First-principles data

strontium osmium zinc oxide (Sr$_2$OsZnO$_6$) in C2/m / GGA-PBEsol / formation energy from the elements -2.00 eV atom⁻¹
Mg$_2$Sb$_2$O$_7$ in C2/m / r²SCAN / formation energy from the elements -2.04 eV atom⁻¹